DFT results

With DFT-r2SCAN, we obtain for BaVTeO6 (space group P-31c) a shear modulus of elasticity of 41 GPa and a Young's modulus of 108 GPa.